formula & symmetry & method & V/N [Å³/atom] \\
\hline
Sr$_{2}$LaMgIr & P4/mmm & r²SCAN & 34.9 \\
Cu$_{3}$In$_{7}$ & Im$\bar{3}$m & r²SCAN & 20.9 \\
Cs$_{4}$NiPdSbP$_{3}$ & Amm2 & r²SCAN & 33.3 \\
Rb$_{2}$PdTe & Cmcm & HSE06 & 35.6 \\
SrZnGaSi$_{5}$As$_{2}$ & P3m1 & r²SCAN & 21.9 \\
LiCd$_{5}$As$_{3}$Se & Ibca & r2SCAN+rVV10 & 24.7 \\
HfNb & Pm$\bar{3}$m & r²SCAN & 20.3 \\
Cs$_{4}$TlPb$_{2}$BiO$_{6}$ & P2$_{1}$ & HSE06 & 28.2 \\